formula  space group  case  method  remark  result
BCLa  I4mm  -  optB88-vdW  -  density of states within about 0.4 eV of the Fermi energy 0.408 states/eV per atom
AlHfZr  Ima2  point defect Hf_Zr^×, 24-atom host supercell  DFT-PBE  -  density of states within about 0.4 eV of the Fermi energy 0.975 states/eV per atom
TaNb2VO8  C222  -  DFT-PBEsol  -  density of states within about 0.4 eV of the Fermi energy 0.381 states/eV per atom; spin polarization near EF -16.52 %; largest on-site spin moment 1.901 Bohr magnetons
Hg2PbS4Sn  Cmmm  -  AM05  -  density of states within about 0.4 eV of the Fermi energy 0.244 states/eV per atom
C16 FeZr2  -  point defect Mn_Fe, substituted fraction x = 1/8  DFT (LDA)  -  density of states within about 0.4 eV of the Fermi energy 1.125 states/eV per atom
Ge2Pt  Pnnm  point defect V_Pt^×, 24-atom host supercell  SCAN  -  density of states within about 0.4 eV of the Fermi energy 0.370 states/eV per atom
half-Heusler MnPtSn  -  point defect Ir_Pt, dopant: Ir, 25%  DFT-PBE  -  density of states within about 0.4 eV of the Fermi energy 0.649 states/eV per atom; spin polarization near EF -18.59 %; total spin moment ms of the cell 14.09 Bohr magnetons; largest on-site spin moment 3.611 Bohr magnetons
AgAuIn  F-43m  point defect Mg_In, substituted fraction x = 1/8  DFT-PBEsol  doubtful  density of states within about 0.4 eV of the Fermi energy 0.372 states/eV per atom
Ti2AlN  P63/mmc  B substituting for N, 1 in 8  DFT-PBE  -  density of states within about 0.4 eV of the Fermi energy 0.439 states/eV per atom
AlCTaZr  P-3m1  -  DFT-PBEsol  -  density of states within about 0.4 eV of the Fermi energy 0.360 states/eV per atom
ZrCuSiAs  P4/nmm  Hf substituting for Zr, 25% Hf  DFT-r2SCAN  -  density of states within about 0.4 eV of the Fermi energy 0.180 states/eV per atom
Ge2Si8Ta2W3  Fmm2  -  WC  -  density of states within about 0.4 eV of the Fermi energy 0.253 states/eV per atom
Ti3Ta3C4Si2  P3m1  neutral Si interstitial, 48-atom cell  DFT-r2SCAN  -  density of states within about 0.4 eV of the Fermi energy 0.373 states/eV per atom
CMoN2Ti2  P-6m2  -  DFT (LDA)  -  density of states within about 0.4 eV of the Fermi energy 0.566 states/eV per atom
Al7Ca2Cu  P4mm  -  PBE+D4  -  density of states within about 0.4 eV of the Fermi energy 0.267 states/eV per atom
δ-AuSn  -  point defect Cu_Au, dopant: Cu, 12.5%  DFT-PBE  -  density of states within about 0.4 eV of the Fermi energy 0.374 states/eV per atom